[r2SCAN] a-GaZnO (Ga:Zn = 2:1), O atom (bonded to 1 Ga and 2 Zn; 2.88 Å from the defect) at an O vacancy holding one H (charge +1; as H on metal; the missing O was bonded to 3 Ga; nearest metals Ga at 1.6 Å, Ga at 2.2 Å, Ga at 2.7 Å, Zn at 3.2 Å and Ga at 3.5 Å) (remark: such values missed their lab check; a learned potential made the glass): C_Q (e²qQ/h) of ¹⁷O = 4.81 MHz, quadrupolar asymmetry = 0.67
[r2SCAN] a-InGaO (In:Ga = 1:5), O atom (bonded to 3 Ga; 3.29 Å from the defect) at interstitial H (charge +1; as a hydroxyl; nearest metals Ga at 2.5 Å, Ga at 2.6 Å, In at 2.8 Å, Ga at 2.8 Å and In at 2.9 Å) (remark: such values missed their lab check; a learned potential made the glass): C_Q (e²qQ/h) of ¹⁷O = 5.48 MHz, quadrupolar asymmetry = 0.53
[LAK on r2SCAN geometries] amorphous In-Ga oxide (In:Ga = 1:2), O atom (bonded to 1 In and 2 Ga; 3.16 Å from the defect) (the lower in coupling of 2 such) at interstitial H (charge +1; as a hydroxyl; nearest metals Ga at 2.5 Å, In at 2.9 Å, In at 2.9 Å, Ga at 3.0 Å and Ga at 3.2 Å) (remark: such values missed their lab check; a learned potential made the glass; the structure isn't a minimum in HSE06; the sign means little, as η is near 1): C_Q (e²qQ/h) of ¹⁷O = -4.37 MHz